Calculated properties

interstitial H near the SiO$_2$/Si$_{0.75}$Ge$_{0.25}$(001) interface, with the Si$_{0.75}$Ge$_{0.25}$ strained to Si, in Si$_{0.75}$Ge$_{0.25}$, 3.9 Å from interface 2, bonds to 2 Si in charge state +1, to 1 Si in charge state -1 by TASK (remark: one site in one model; a metastable level in HSE06; the same calculation in HSE06 missed its lab check) => Fermi level position above the Si$_{0.75}$Ge$_{0.25}$ VBM where the stable charge state changes between +1 and 0 0.37 eV, Fermi level position above the Si$_{0.75}$Ge$_{0.25}$ VBM where the stable charge state changes between 0 and -1 0.36 eV
monoclinic ZrO2 (space group P21/c), interstitial Ca, in the lowest form on its migration path by DFT (r2SCAN) (remark: a rival form or path lies close; not checked against measurements) => relaxation volume of the defect with charge +2, electron chemical potential at the VBM 15.7 Å^3, relaxation volume for q = +2, E$_F$ at the CBM 16.0 Å^3
HfCl4 adsorbed on amorphous Ta2O5 with 4.7 OH per nm², coverage 0.79 per nm², intact by ωB97M-V//r2SCAN+rVV10 (remark: not checked against measurements; distant slab atoms move, so it may depend on the cell's size; one small patch, and a learned potential made the glass; the surface is metastable, as it has a lower form) => energy of adsorption, negative when adsorption is favorable -2.37 eV
lanthanum-doped GaN, hexagonal BN-like polymorph with planarity enforced, 16.7% cation-site doping, film constrained in plane to the (0001) net of the wurtzite phase, equibiaxial strain -2%, alloy modeled by one Ga$_{40}$La$_8$N$_{48}$ SQS by DFT-LDA (remark: not checked against measurements) => energy difference from the wurtzite film, E − E$_{film}$(wurtzite) 474.1 meV per formula unit